At the r2SCAN level, an O atom (bonded to 2 In and 1 Ga; 3.14 Å from the defect) at an O vacancy holding two H (charge 0; as two H on metals; the missing O was bonded to 1 In, 1 Ga and 1 Zn; nearest metals Ga at 1.9 Å, Zn at 2.3 Å, In at 2.5 Å, Ga at 2.8 Å and Ga at 3.1 Å) in am-InGaZnO4 (remark: such values missed their lab check; a learned potential made the glass; includes a lasting rearrangement of the glass) shows a NQCC C_Q for ¹⁷O of 5.77 MHz and an asymmetry parameter of the nuclear quadrupole interaction of 0.32.
At the r2SCAN+rVV10 level, the band of the antisymmetric C-H stretch of CH3 bonded to N (the higher in wavenumber of 2 such; one mode per cell) at the reacting site after the step O-Hf(C5H5)(NMe2)2* → O-HfH(C5H5)(NMe2)* + MeN=CH2 (earlier: HfCp(NMe2)3 binds at O-H and loses NMe2 as HNMe2) on SiO2(101) (α-cristobalite, 4.9 single silanols/nm²) (1.6 nm² surface cell) (remark: not checked against measurements; the product may have lower forms) shows an IR band intensity per simulation cell (electric field along the surface normal) of 9.6 km/mol.